Compound, Space group, Case, Functional, Remark, Result
"silanol-terminated SiO₂ (α-cristobalite, (101) face) with 4.9 single ≡Si–OH sites per nm²", -, "B atom (bonded to 3 H, and to O of the surface) of intact adsorbed BH3, coverage 0.61 per nm²", r²SCAN ΔSCF on r²SCAN+rVV10 geometries, "its lab check passed, but had no case like this", "B 1s core-level binding energy (CLBE, from the surface's pre-adsorption vacuum level, aligned to one measured peak) 194.90 eV"
InGaZnO₄ in a low-density amorphous state at 5.24 g/cm³, -, "O atom (bonded to 3 In; 3.96 Å from the defect) at interstitial H (charge -1; as H on metal; nearest metals Zn at 1.8 Å, In at 1.9 Å, Zn at 2.7 Å, Ga at 2.7 Å and In at 2.8 Å)", LAK on r²SCAN geometries, such values missed their lab check; a learned potential made the glass; usually not the lowest form at this charge; includes a lasting rearrangement of the glass, NQCC C_Q for ¹⁷O 4.57 MHz
gas-phase reaction Ga(OMe)3 → Ga(OMe)2 + OMe, -, -, a collision-limit estimate on ωB97M(2)//PBE0-D3(BJ), not checked against measurements, log10 of the upper-bound first-order rate constant (s⁻¹) in the high-pressure limit at 200 °C -21.5; log10 of the upper-bound first-order rate constant (s⁻¹) in the high-pressure limit at 300 °C -14.4; log10 of the upper-bound first-order rate constant (s⁻¹) in the high-pressure limit at 400 °C -9.5
"polar orthorhombic (Pca21) HfO2 with Si on 6.25% of the cation sites, with the dopants filling adjacent cation planes in turn, normal to the polar phase's c axis", -, "stress-free, Hf30Si2O64 cell, uniform polarization reversal through the tetragonal structure", r²SCAN+rVV10, not checked against measurements; the tetragonal structure is distorted, "barrier height for polarization switching 21.5 meV per formula unit; energy of the switched state relative to the initial state, with the dopant sites unchanged 0.0 meV per formula unit; ferroelectric polarization P_s along c, half of the total reversal 2P_s 45.5 μC/cm²"
adsorbate-free W (110) facet, -, "surface W atom (bonded to H and 10 W, and to C and Hf of the adsorbate; 0.1 Å above the adsorbate-free surface's top heavy atom) beside reacted HfCp2Cl2 (split into C10H9ClHf (on W), H (on W) and Cl (on W)), coverage 0.88 per nm²", RPBE ΔSCF on r²SCAN+rVV10 geometries, "its lab check passed, but had no case like this; other products may be lower", "W 4f7/2 binding energy (referenced to the Fermi level, calibrated to one measured line) 31.28 eV; W 4f7/2 CLS relative to the substrate component -0.11 eV"
"the aqueous cleavage of the Si-O bond of C6H18O3Si3 (SMILES C[Si]1(C)O[Si](C)(C)[O:2][Si:1](C)(C)O1, between its mapped atoms) by water", -, "3 further explicit waters, in pure water, direct path with no adduct", r²SCAN-D4/SMD//B3LYP-D4, this method missed its lab check, Gibbs free energy of the reactant complex relative to the separated reactants at 25 °C 23.1 kJ/mol; free energy of activation (ΔG‡) measured from the separate reactants for replacing one Si-O bond by a new Si-O bond with 4 hydrogen transfers at 25 °C 129.1 kJ/mol; ΔG_PC relative to isolated reactants (T = 25 °C) 15.1 kJ/mol
CH₄ adsorbed on the Al/Ir termination of IrAl(110), -, -, detailed balance with unit sticking on rev-vdW-DF2, this method missed its lab check on binding energies, base-10 logarithm of the desorption rate constant in s⁻¹ at 200 °C 11.6; base-10 logarithm of the desorption rate constant in s⁻¹ at 300 °C 11.6; base-10 logarithm of the desorption rate constant in s⁻¹ at 400 °C 11.6
[Pt(OH)(H₂O)₃]⁺ dissolved in water, -, "square planar, singlet", ωB97M-V/SMD//B3LYP-D4 with 12 explicit outer waters, -, average net IAO charge on all outer waters combined 0.36 e
dinickel silicide (Ni₂Si), Pnma, Ni vacancy defect, PBEsol + transition-state theory with r²SCAN vibrations, the same calculation in r2SCAN missed its lab check on diffusion in compounds, "log10 D_d ∥ b (defect diffusivity in cm²/s, T = 300 °C) -11.2"
amorphous 5:1:3 indium-gallium-zinc oxide, -, "O atom (bonded to 2 In, 1 Ga and 1 Zn at 1.86 to 2.26 Å), defect-free, quenched sample 1", LAK on r²SCAN geometries, such values missed their lab check; a learned potential made the glass, NQCC C_Q for ¹⁷O 2.58 MHz
"PH₃/rutile SnO₂(110), hydroxylated (terminal OH: 4.7 nm⁻², bridging OH: 4.7 nm⁻²)", -, "coverage 0.78 per nm², intact", r²SCAN+rVV10, not checked against measurements; depends on the slab's thickness, "adsorption energy, defined as E(adsorbate/surface) − E(surface) − E(free adsorbate) -0.30 eV"
a-HfO₂ with an OH site density of 6.7 sites/nm², -, "reaction O-[C3H9Si]* + Hf(NMe2)4 → O-Hf(NMe2)3* + [C3H9Si]NMe2 (Hf(NMe2)4 = tetrakis(dimethylamido)hafnium) at a full inhibitor layer of (dimethylamino)trimethylsilane (bound by SiMe3(NMe2) + H* → SiC3H9* + C2H7N; 2.5 per nm²), 1.19 nm² cell", HSE06-D3(BJ)//r²SCAN+rVV10, not checked against measurements; one patch of a glass that a learned potential made; other bonds change too, "reaction energy to the adsorbed products, relative to the separated reactants -0.19 eV; overall reaction energy, separated reactants to separated products -0.19 eV"
"coherent Pt/ZrN(100) film-substrate system, with Pt strained to the bare substrate", -, -, r²SCAN+rVV10, this method missed its lab check on wetting, "film growth energy per atom for monolayer 3, referenced to the relaxed bulk metal -0.01 eV"
clean RuAl(110) slab, -, "surface Ru atom (bonded to 6 Al and 4 Ru, and to Si and Cl of the adsorbate; 0.2 Å above the adsorbate-free surface's top heavy atom) beside reacted SiMe3Cl (split into C2H6Si (on Ru), CH3 (on Ru) and Cl (on Al and Ru)), coverage 1.00 per nm²", r²SCAN ΔSCF on r²SCAN+rVV10 geometries, "its lab check passed, but had no case like this; other products may be lower", "Ru 3d5/2 CLS relative to the substrate component 0.29 eV; Ru 3d5/2 XPS shift due to initial-state effects, measured from the substrate's own peak 0.29 eV; screening component of the substrate-referenced ruthenium 3d5/2 binding-energy shift 0.00 eV"
monoclinic zirconium(IV) oxide, -, "substitutional B impurity at the Zr site, with the pure elements as reservoirs", r²SCAN with HSE06 band edges, not checked against measurements, defect formation energy at mid-gap 5.62 eV; lowest-formation-energy charge state at midgap -1 e
dimer-reconstructed Si(100)-(2×1) surface with each dimer atom capped by one Br, -, "etch step (*Si)2(*SiBr)SiBr + Br2(g) → (*Si)2SiBr2 + *SiBr2 (Br2 breaking the Si-Si dimer bond), 1.18 nm² cell", HSE06-D3(BJ)//r²SCAN+rVV10 with a ωB97M-V cluster correction, "not checked against measurements; a ligand bridges two atoms, which the equation doesn't show", reaction energy referenced to the separated reactants -0.06 eV
vitreous HfSiO₄, -, "one Ne atom, at one cell's bottleneck, in a ring of 4 Hf, 2 Si and 6 O atoms, centred 1.99 Å from the nearest atom of the undisturbed glass, closest contact Ne to O 2.41 Å", rev-vdW-DF2 on r²SCAN+rVV10 geometries, not checked against measurements; a learned potential made the glass, "permeation energy barrier ΔE_perm (top of the easiest pathway through the glass, with the free gas as zero) 0.59 eV; bottleneck energy of the easiest diffusion path through the glass, relative to the most stable site 0.71 eV"
aqueous reaction of water with the SiGe model cluster GeH₂(SiH₃)-SiH₃ that breaks the Ge–Si bond, -, "3 further explicit waters, in pure water, direct path with no adduct", ωB97M-V/SMD//B3LYP-D4, this method missed its lab check, "Gibbs free energy of the reactant complex relative to the separated reactants at 25 °C 21.7 kJ/mol; relative Gibbs free energy of TS1 (Ge-O bond making, Ge-Si bond breaking, 25 °C, separated reactants = 0) 194.4 kJ/mol; Gibbs energy with respect to the infinitely separated reactants of the intermediate with the bond cleaved and a new group attached to the centre at 25 °C 185.9 kJ/mol; ΔG_PC relative to isolated reactants (T = 25 °C) 26.3 kJ/mol"
alpha-phase Al₂O₃ with a clean exposed (0001) plane, -, "ordered monolayer of the phosphonic acid C11H25O3P (R-PO(OH)2 → RPO3H* + H*, R = undecyl, H* on a surface anion), 3.41 molecules per nm², 2 per cell", r²SCAN+rVV10 on rev-vdW-DF2 geometries, "not checked against measurements; protons moved, so the layer isn't quite the equation's product; includes a rearrangement of the surface", reaction energy per molecule relative to the uncoated surface and gas-phase molecules (negative = favorable) -4.57 eV
uncovered W(110) vs. NH₂/NH-terminated amorphous Si₃N₄ (4.3 and 4.3 per nm² respectively), -, "initial uptake of tetrakis(dimethylamido)hafnium after the inhibitor thiophene (100 Pa; a full layer wherever it stays), precursor at 10 Pa", transition-state theory on rev-vdW-DF2//r²SCAN+rVV10 (no better than guessing on published processes), "this method missed its lab check on sticking probabilities; first steps on ideal surfaces, not a film's selectivity; one patch of a glass that a learned potential made; the slab has a lower form; this approach missed its lab check on selectivity; uptake on W(110) is rough", log10 of the W(110)/Si₃N₄ uptake rate ratio at 150 °C -8.4; log10 of the W(110)/Si₃N₄ uptake rate ratio at 250 °C -6.8; log10 of the W(110)/Si₃N₄ uptake rate ratio at 350 °C -5.7
amorphous 4:2:3 indium-gallium-zinc oxide, -, "O atom (bonded to 1 In, 1 Ga and 2 Zn; 2.99 Å from the defect) at an O vacancy (charge 0; the missing O was bonded to 2 In and 1 Ga; nearest metals Ga at 1.4 Å, In at 1.8 Å, In at 2.3 Å, Zn at 2.7 Å and Zn at 3.4 Å)", DFT-r2SCAN, not checked against measurements; a learned potential made the glass; with the core hole its sign may differ, O 1s XPS binding energy shift (initial-state approximation) referenced to the mean of all O sites in the defect-free film 0.24 eV; defect-induced initial-state shift in the O 1s binding energy of the same atom 0.01 eV
transition state for diffusion of C into the Si-terminated tetragonal WSi2(112) surface, -, "1.2 C atoms/nm², between its most stable site on the surface and that up to 2.15 Å deep", rev-vdW-DF2, -, maximum displacement of the host atoms 1.39 angstrom; host-lattice strain energy 2.09 eV
"polar orthorhombic (Pca21) HfO2 with Zr on 75% of the cation sites, with the dopants filling adjacent cation planes in turn, normal to the polar phase's b axis", -, "stress-free, Zr24Hf8O64 cell, uniform polarization reversal with oxygen crossing the cation planes, through Pbcm", r²SCAN+rVV10, -, V/N_cation at the transition state 32.83 Å3; theoretical band gap (at the transition state) 4.56 eV
reaction Sc(cyclo[CCHCHCHCH])* → Sc* + cyclo[CCHCHCHCH]* on Al/Sc-terminated Al3Sc(111) precovered with 13.8 Al per nm², -, 1.16 nm² cell, RPBE//rev-vdW-DF2, DFT didn't follow the whole path, "reverse barrier referenced to the products adsorbed separately 0.36 eV; ΔΔE_TS (covered − clean, each vs. gas phase) 0.60 eV"
ScF3(100) at its fivefold site, -, "ligand transfer F* + AlCl(CH3)2 → CH3* + AlFCl(CH3), which hands CH3 to a top Sc atom (originally bonded to 5 F), 1.62 nm² cell", r²SCAN+rVV10, not checked against measurements, "pre-reaction adsorption energy, negative for a bound state -2.36 eV; energy of the adsorbed product state with respect to the separated reactants -1.80 eV; ΔE_r between separated reactants and separated products, surface in its lowest-lying structure found 0.86 eV"
dangling bond of Si3≡Si• type near the Si(001)/Al₂O₃ interface, -, "0.9 Å into the Si from interface 1, the upper (001) face of Si against Al2O3, total charge 0, reaction: Si• + NH3 → Si-NH2 + H", LC-ωPBE, "one path at one site in one model; the bonds that change differ from those named; the released atom ends up bonded, not free; not checked against measurements", formation energy of the initial state from the neutral dangling bond and gas-phase NH₃ 0.12 eV; relative energy of the transition state (zero: separated neutral dangling bond and NH₃ gas molecule) 1.96 eV
"O-vacancy defect with 2 added H near the interface of amorphous SiO₂ on amorphous InGaZnO₄, model 2", -, 0.5 Å into the amorphous InGaZnO4 from interface 1, DFT-HSE06, one site in one model, "net spin moment, q = 0 0.00 μB"
SnH₃⁺ formation via neutral loss of NH₂ from SnH₃(NH₂)⁺ in the gas phase, -, -, ωB97M-V//ωB97X-D3(BJ), not checked against measurements, fragmentation energy at 0 K 1.92 eV
metathesis reaction SiCl₄ + SiH₂I₂ → SiCl₃I + SiH₂ClI in the gas phase, -, -, ωB97X-D3(BJ), -, "ΔS‡(298 K, 1 bar) relative to separated reactants on the singlet surface -166.9 J/(mol K); change in zero-point energy on going from the free reactants to the singlet transition state 0.9 kJ/mol"
gaseous TiF2(NH2), -, name: amidodifluorotitanium, ωB97X-D3(BJ), -, center-to-ligand Ti-F separation 1.789 angstrom; Ti–N interatomic distance 1.890 angstrom; angle F-Ti-F 125 °; smallest ∠(F–Ti–N) 117 °; largest ∠F–Ti–N 118 °
gaseous Rh(hfac)(C2H4)2, -, hfac: hexafluoroacetylacetonato, PBE0-D3(BJ), -, "Rh-O bond distance, center to ligand 2.052 angstrom; Rh-C bond distance, center to ligand 2.105 angstrom; intrinsic atomic orbital partial charge on the central rhodium 0.68 e; QTAIM atomic charge q(Rh) at the central atom 0.70 e"
interstitial sulfur just below the ruthenium (0001) surface, -, "1.7 S atoms/nm², most stable site 2.15 to 4.3 Å deep", r²SCAN+rVV10 on rescaled rev-vdW-DF2 geometries, "the same calculation in rev-vdW-DF2 missed its lab check on pure metals; metastable, as a structure with a displaced host atom lies lower", sulfur absorption energy from H₂S gas with release of H₂ gas (positive = endothermic) 4.24 eV; energy difference ΔE with respect to S at the surface adsorption site 6.97 eV